Compound & System & Theory & Remark & Result \\
\hline
hydrogen abstraction from N₂H₄* by acac*, yielding NH₂NH* and Hacac*, on Ir(100) & Hacac: acetylacetone (enol), acac: acetylacetonate & r2SCAN+rVV10//rev-vdW-DF2 & not checked against measurements & ΔE_r (each adsorbed species calculated separately) -0.29 eV \\
reaction Hdmap* → dmap* + H* on Al-terminated Ni2Al3(10-11) & Hdmap: 1-dimethylamino-2-propanol, dmap: 1-dimethylamino-2-propoxide & r2SCAN+rVV10//rev-vdW-DF2 & not checked against measurements & ΔE_r (each adsorbed species calculated separately) -1.76 eV \\
amorphous ternary oxide containing gallium and zinc in a mole ratio of 5 to 1 & Ga atom (bonded to 5 O at 1.85 to 2.01 Å), quenched sample no. 8, free of defects & LAK on r2SCAN geometries & such values missed their lab check; a learned potential made the glass & C_Q(⁷¹Ga) 6.5 MHz \\
amorphous InGaZnO4 & O atom (bonded to 2 Ga and 1 Zn; 3.20 Å from the defect) at an O vacancy with one H 2.1 Å away (charge -1; as H on metal; the missing O was bonded to 1 Ga and 2 Zn; the metals nearest to the vacant site are Zn at 1.4 Å, Ga at 1.6 Å, Zn at 2.8 Å, Zn at 3.4 Å and Zn at 3.6 Å) & LAK on r2SCAN geometries & such values missed their lab check; a learned potential made the glass; metals trap two of the electrons, and in HSE06 such forms are almost never as stable as charge +1 & ¹⁷O NMR quadrupolar coupling parameter C_Q 4.15 MHz \\
reaction Ni(dmap)2(g) + 2 Al(CH3)3(g) → Ni(s) + 2 Al(dmap)(CH3)2(g) + C2H2(g) + 2 H2(g) & dmap: 1-dimethylamino-2-propoxide & ωB97M(2) with measured sublimation enthalpies & the same calculation in ωB97M-V missed its lab check & ΔH(298 K) of reaction -0.61 eV \\
rocksalt (RS) AlN supercell with 12.5 substitutional Mg atoms per 100 cation sites and 4.17 compensating vacancies per 100 N sites & unstressed, disorder represented by a single Al₄₂Mg₆N₄₆ quasirandom cell & DFT (PBEsol) & not checked against measurements & unit-cell edge length a 4.091 angstrom \\
amorphous phase of In-Ga-Zn-O with 1:4:1 cation stoichiometry & Ga atom (with a share of the trapped electrons; neighbours O at 1.88, 1.89 and 1.93 Å; nearest metal Ga at 2.60 Å; 1.42 Å from the defect) at an O vacancy (charge 0; the missing O was bonded to 3 Ga; nearest metals Ga at 1.4 Å, Ga at 1.7 Å, Ga at 2.4 Å, Ga at 3.5 Å and In at 3.6 Å) & DFT (r2SCAN) & such values missed their lab check; a learned potential made the glass; the sign means little, as η is near 1 & C_Q(⁷¹Ga) -14.3 MHz; η_Q 0.90 \\
short-circuited metal-ferroelectric-metal capacitor with (001)-oriented Pca21 Hf₀.₅Zr₀.₅O₂ and RuAl(110) electrodes & 8 cation planes thick, ordered alloy, CsCl-type RuAl strained to fit the film, abrupt single-domain model, polarization counted from cubic fluorite, with 1/2 N added for each outermost cation at its top interface, polarized toward the top interface, planes counted from the interface that the polarization points away from & r2SCAN+rVV10 & not checked against measurements & mean QTAIM charge of the cations in cation plane 1 2.49 e; mean QTAIM charge of the cations in cation plane 2 2.67 e; mean QTAIM charge of the cations in cation plane 3 2.67 e; mean QTAIM charge of the cations in cation plane 4 2.67 e; mean QTAIM charge of the cations in cation plane 5 2.67 e; mean QTAIM charge of the cations in cation plane 6 2.67 e \\
aqueous reaction H3PO4 + In(OH)2(NHInF2(H2O))(H2O) → P(O)(OH)2(OInF2(H2O)) + In(OH)2(NH2)(H2O) & purely implicit solvation in pure water, undissociated molecules at 1 M & r2SCAN-D4/SMD//B3LYP-D4 & checked against only a few measurements & Gibbs free energy of reaction at 25 °C -23.3 kJ mol⁻¹ \\
otherwise adsorbate-free Si(001)-2×1 at +1.5% in-plane strain & reaction SiH2Cl* → SiHCl* + H* (decomposition of an adsorbed fragment; the group's H moves to a surface Si atom that is two bonds from its site) at the two atoms of one dimer (Si-SiH2Cl and Si-Cl), 2.44 nm² surface cell & RPBE//r2SCAN+rVV10 & not checked against measurements; a bare dimer is flat rather than buckled in some state; a ligand bridges two atoms, which the equation doesn't show; a state may be no true minimum; its electronic state is in doubt; on this stretched face a flat dimer may be lower; the reference surface relaxed to a lower form & E_rxn 0.53 eV \\
hydroxylated wurtzite ZnO(0001) with 5.6 bridging OH/nm² & reaction O-H* + Zn(acac)2 → O-Zn(acac)* + Hacac (first ligand exchange), 1.08 nm² surface cell & RPBE//r2SCAN+rVV10 & not checked against measurements; the polar slab has an unscreened field & reaction energy from separated reactants to separated products 0.52 eV; reaction energy ΔE, separated reactants → adsorbed products (before desorption) 1.07 eV; product desorption energy -0.56 eV \\
amorphous In-Ga-Zn oxide (In:Ga:Zn = 1:3:2) & O atom (neighbours Zn at 1.99 Å (which has 4 O), Zn at 2.03 Å (4 O), In at 2.11 Å (5 O), In at 2.12 Å (5 O); 2.42 Å from the defect) at interstitial H (charge -1; as H on metal; nearest metals Zn at 1.8 Å, In at 2.0 Å, Zn at 2.6 Å, Ga at 2.8 Å and Ga at 2.9 Å) & LAK on r2SCAN geometries & such values missed their lab check; a learned potential made the glass; usually not the lowest form at this charge & ¹⁷O NMR quadrupolar coupling parameter C_Q -1.36 MHz; η_Q 0.84 \\
S migration along the Σ5 (310)[001] symmetric tilt grain boundary in fcc Rh & - & RPBE & the same calculation in r2SCAN missed its lab check & migration energy of the S–vacancy pair on Rh sites along [001] 1.02 eV; migration energy of the S–vacancy pair on Rh sites along [13̄0] 1.01 eV; S interstitial(cy) migration barrier along [001] 1.14 eV; S interstitial(cy) migration barrier along [13̄0] 1.12 eV \\
third transition structure of water cleaving the Si-O bond of SiF₃-OSiH₃ (SiO₂ cluster model) in aqueous solution & no further explicit waters, etchant at 1 mol/L, associative path; at this point: Si-O breaks & ωB97M-V/SMD//B3LYP-D4 & - & Si-O WBO (bond to leaving group) 0.13; q_IAO(central Si) 2.10 e; IAO atomic charge on the departing O atom -0.87 e \\
amorphous ternary oxide containing indium and gallium in a mole ratio of 3 to 1 & O atom (bonded to 4 In; 3.70 Å from the defect) at an O vacancy holding one H (charge +1; as H on metal; the missing O was bonded to 3 In and 1 Ga; nearest metals In at 2.1 Å, Ga at 2.2 Å, In at 2.2 Å, In at 2.5 Å and In at 3.4 Å) & DFT (r2SCAN) & not checked against measurements; a learned potential made the glass; without the cell's charged background, about 0.2 eV higher per unit of positive charge; with the core hole its sign may differ & initial-state O 1s core-level shift (CLS) from the mean O binding energy in the defect-free film -0.03 eV; O 1s binding energy shift in the initial-state approximation, relative to the same atom without the defect 0.06 eV \\
Ge dangling bond (backed by three Si) with added Cl near the interface of SiO2 on relaxed Si0.75Ge0.25(001) & d_int = 0.6 Å (in Si₀.₇₅Ge₀.₂₅, from interface #2) & hybrid DFT (HSE06) & one site in one model; shallow levels aren't counted; a lower structure may be missing & lowest-energy charge state over the entire Si₀.₇₅Ge₀.₂₅ bandgap 0.00 e \\